crystal	symmetry	case	functional	remark	result
Sn2S3Se	Pm	sheet, 3 layers	PBEsol+D3(BJ)	doubtful	EA 5.29 eV
Cd3Zn3S5Se	P3m1, trigonal	neutral missing cadmium atom (site 1 of 3), relative to the pure elements, supercell of 36 atoms	PBEsol+D3(BJ)	doubtful: it includes the strain energy of another functional's geometry	formation enthalpy 3.92 eV
W6Mo	C2/m	(110) surface, 13.0 Å film	DFT-PBEsol	-	specific surface energy 3.78 J m⁻²
NbGeCSi	P3m1	-	DFT-PBEsol	-	lattice parameter a 3.666 Å; length of lattice vector c 5.547 Å; crystallographic density Dx 5.288 g/cm3; average nearest-neighbour interatomic distance 2.084 Å; closest atom–atom distance 1.894 Å
Li2GaPTe	P4/mmm, tetragonal	tin on the phosphorus site, 1 in every 5 substituted	DFT-PBEsol	-	lattice parameter a 3.621 Å; length of lattice vector c 7.873 Å; ⟨dNN⟩ (dopant site, 6-fold coordination) 2.697 Å; relative change in mean atomic volume 5.335 %
Nb3Sb	P4_2/mmc, tetragonal	zirconium on the niobium site (site 1 of 2), (001)-oriented, in-plane biaxial strain of -2.4%, 1 of 24 sites doped	DFT (LDA)	-	lattice parameter a 5.078 Å; length of lattice vector c 5.322 Å; ⟨dNN⟩ (dopant site, 14-fold coordination) 3.019 Å; relative change in mean atomic volume 0.457 %
(100) Y2ScInN4 surface	I4/mmm, tetragonal	slab thickness = 11.9 Å	DFT-PBE	-	theoretical Eg^dir 0.342 eV
titanium(II) sulfide (TiS)	-	(10-10) slab, around 8 angstroms thick, outermost sulfur swapped out for oxygen	DFT-PBE	-	average nearest-neighbour interatomic distance 2.298 Å; thickness d from the bottommost to the topmost atom 6.461 Å; substituent–host NN distance in the slab 2.159 Å